Simulation summary

r²SCAN + SOC predicts that CsPbI2F (P4/mmm) has a valence spin splitting of 0.00 meV, a valence spin splitting coefficient α of 0.00 eV Å, a conduction spin splitting of 0.00 meV and a conduction spin splitting coefficient α of 0.00 eV Å.
r²SCAN + SOC predicts that Li8As2Po (Immm) has a valence spin splitting of 0.00 meV, a valence spin splitting coefficient α of 0.00 eV Å, a conduction spin splitting of 0.00 meV and a conduction spin splitting coefficient α of 0.00 eV Å.
r²SCAN + SOC predicts that dicalcium silicate (Ca2SiO4) (C2/c) has a valence spin splitting of 0.00 meV, a valence spin splitting coefficient α of 0.00 eV Å, a conduction spin splitting of 0.00 meV and a conduction spin splitting coefficient α of 0.00 eV Å.
r²SCAN + SOC gives K2Lu(CO3)(PO4) (P2_1/m) a valence spin splitting of 0.00 meV, a valence spin splitting coefficient α of 0.00 eV Å, a conduction spin splitting of 0.00 meV and a conduction spin splitting coefficient α of 0.00 eV Å.
r²SCAN + SOC gives NbS2F2 (P-1) a valence spin splitting of 0.00 meV, a valence spin splitting coefficient α of 0.00 eV Å, a conduction spin splitting of 0.00 meV and a conduction spin splitting coefficient α of 0.00 eV Å.
r²SCAN + SOC gives vanadyl arsenate (VO(AsO4)) (Pnma) a valence spin splitting of 0.00 meV, a valence spin splitting coefficient α of 0.00 eV Å, a conduction spin splitting of 0.00 meV and a conduction spin splitting coefficient α of 0.00 eV Å.
r²SCAN + SOC gives Li2InGaO4 (P2/m) a valence spin splitting of 0.00 meV, a valence spin splitting coefficient α of 0.00 eV Å, a conduction spin splitting of 0.00 meV and a conduction spin splitting coefficient α of 0.00 eV Å.
r²SCAN + SOC predicts that Ba2Ge5N8 (Pmn2_1) has a valence spin splitting of 0.00 meV and a conduction spin splitting of 0.00 meV.